First-principles data

At the rev-vdW-DF2 level, iPrOH adsorbed on bare Ta(110) (coverage 0.81 per nm², reacted: split into C3H7O (on Ta) and H (on Ta), 1 O-H bond opened) (remark: the same calculation in r2SCAN+rVV10 missed its lab check; other products may be lower) shows a reactive chemisorption energy, gas-phase reference (negative = exothermic) of -3.42 eV. At the LAK on r2SCAN geometries level, ZnO (P63mc) with Sb on 2.78% of the Zn sites (1.2×10²¹ cm⁻³) (periodic array of neutral dopants, at the undoped r2SCAN lattice, site symmetry 3m, no spin-orbit coupling) (remark: not checked against measurements; another form is close in energy, and other methods may prefer it) shows a doping-induced shift of the lowest level of the split conduction band edge of -1.264 eV, a spectral weight of the lowest CBM-derived level of 28 %, a doping-induced shift of the second-lowest level of the split conduction band edge of 0.435 eV and a spectral weight of the second-lowest level of the split conduction band edge of 68 %. According to r2SCAN+rVV10, one He atom in HfO2 (amorphous) (one amorphous cell, at its Hf3O3 ring bottleneck, nearest atom 1.62 Å from the center in the gas-free matrix, minimum penetrant–matrix distance He–O 1.94 Å) (remark: a learned potential made the glass) has a jump distance of 2.6 angstrom, a largest net atomic displacement in the glass network on barrier crossing of 0.4 angstrom, a single-hop migration barrier from the shallower site (coarser settings) of 0.65 eV and a hopping barrier for that one jump from its deeper minimum, using coarser settings of 0.80 eV. According to harmonic transition-state theory on rev-vdW-DF2, the H-elimination step cyclo[C(CHCH)CHCHCHCH]* → cyclo[C(CHC)CHCHCHCH]* + H* on an Ru(0001) slab (remark: this method missed its lab check on barriers) has a log₁₀ of the forward rate constant kf (s⁻¹) at 200 °C of 10.5, a log₁₀ of the forward rate constant kf (s⁻¹) at 300 °C of 11.0, a log₁₀ of the forward rate constant kf (s⁻¹) at 400 °C of 11.4 and a log₁₀(k_−1/s⁻¹), reverse step, per site with θ = 1 for each reacting adsorbate, T = 300 °C of 8.0. At the ωB97M-V//ωB97X-D3(BJ) level, the gas-phase dissociative electron attachment e⁻ + SeBr4 → SeBr3 + Br⁻ (remark: not checked against measurements) shows a thermodynamic energy threshold E_thr at 0 K of -2.14 eV. At the PBEsol level, the band of the Si-Cl stretch of Cl bonded to Si (mixed with the skeletal bend at SiH bonded to Cl and two O; one mode per cell) at the reacting site after the step O-SiHCl2* + H2O → O-SiHCl(OH)* + HCl (earlier: SiHCl3 binds at O-H and loses Cl as HCl) on amorphous SiO2 surface with 4.1 OH groups per nm² (A_cell = 1.5 nm²) (remark: one small patch, and a learned potential made the glass; the product may have lower forms) shows a ⟨d⟩ of the stretching bonds of 2.085 angstrom. At the r2SCAN level, Si3N4 [P63/m] (β-Si3N4 prototype, compression ∥ [2-1-10], all other σij = 0) shows a lateral strain in the [0001] direction at 12% axial compression of 2.2 %, a lateral strain in the [0001] direction at 14% axial compression of 2.8 % and a lateral strain in the [0001] direction at 14.2% axial compression of 2.8 %. According to r2SCAN ΔSCF, a Ga_In-v_O pair in bixbyite In2O3 (charge +2, on the In site with 6 O at 2.13 to 2.23 Å, atom: O with 1 Ga at 1.96 Å and 3 In at 2.14 to 2.41 Å, 2.0 Å from the defect) (remark: such values missed their lab check) has an O 1s core-level binding energy shift from the defect-free crystal of 1.06 eV, an O 1s BE shift due to initial-state effects, relative to the perfect lattice of 1.21 eV and a final-state relaxation contribution to the O 1s BE shift from the perfect-lattice value of -0.15 eV. At the r2SCAN level, an O_C-P_C pair in 4H-SiC (4H host, defect of charge +1 at the C site having 4 Si atoms 1.89 Å away) (remark: such values missed their lab check) shows an initial-state C 1s core-level binding energy shift relative to the pristine crystal for an atom 4.4 Å from the defect center of 0.59 eV and an initial-state C 1s core-level binding energy shift relative to the pristine crystal for an atom 4.7 Å from the defect center of 0.47 eV. At the ωB97X-D3(BJ) level, the gas-phase ligand exchange Rh(C2H4)2(acac) + BH3 → RhH(C2H4)2 + BH2OC(CH3)(CHC(CH3)(O)) (acac: acetylacetonate) shows a length of the first reactant's rhodium–oxygen bond undergoing reaction of 2.05 angstrom, a BO_Mayer(Rh–O) of the reacting bond in reactant 1 of 0.72, a Hirshfeld atomic charge on rhodium in reactant 1 of 0.36 e, an internuclear distance of the reacting B–H bond in the second reactant of 1.20 angstrom, a Mayer bond index for the B-H bond that reacts in the second reactant of 0.98 and a B Hirshfeld charge (reactant 2) of 0.18 e. At the ωB97M-V//ωB97X-D3(BJ) level, the gas-phase dissociative electron attachment e⁻ + EtCOMe → CH3CHC(O)CH3⁻ + H (parent molecule: 2-butanone) (remark: not checked against measurements) shows a thermodynamic energy threshold E_thr at 0 K of 2.35 eV. According to RPBE, P occupying Sc sites at the coincidence-lattice interface of Al3Sc(111) against Ti-terminated TiN(111) (one impurity atom per 0.87 nm², near-coincidence match of 1:4 surface cells, in-plane rotation 0°, misfit accommodated by straining TiN -3.4% and -3.4%) (remark: the same calculation in r2SCAN missed its lab check; an idealized interface, with no sites tried inside the TiN; the conductor would break within itself first) has a change in ideal work of separation per segregant atom, Rice-Wang thermodynamic model, segregant on the TiN fracture surface (negative if embrittling) of -0.30 eV. At the RPBE//rev-vdW-DF2 level, the reaction Ni(CO)4* → Ni(CO)3* + CO* on Al/Ni-terminated NiAl(110) precovered with 4.3 C2H5 per nm² (lateral cell area: 0.94 nm²) (remark: the layer rearranges into a higher form than its reference, and a lower one may exist) shows an apparent activation barrier, referenced to the gas-phase reactant of 2.99 eV. According to ωB97X-D3(BJ), gaseous Rh(C5Me5)(C2H4)⁻ (doublet, anion of: (ethylene)(pentamethylcyclopentadienyl)rhodium) has a ZPVE of 7.438 eV. At the LAK level, LuRh4B4 [P42/nmc] (r2SCAN structure) shows a ρ₀λ product along a (constant mean free path approximation) of 13.5 ×10⁻¹⁶ Ω m², a ρ₀λ product along c (constant mean free path approximation) of 14.6 ×10⁻¹⁶ Ω m² and a resistivity × mean free path (constant MFP, based on direction-averaged conductivity) of 13.8 ×10⁻¹⁶ Ω m². At the r2SCAN on HSE06 geometries level, a N_O-H_i pair in anatase TiO2 [I41/amd] (charge +1, spin 1/2, about Cs symmetry, nucleus: O with 3 Ti at 1.93 to 1.98 Å, 3.09 Å from the atom with the most spin) (remark: this charge is never the stable one) shows a ¹⁷O NQCC of 0.81 MHz and a spin density integrated over the atom's Voronoi cell of 0.008 electrons.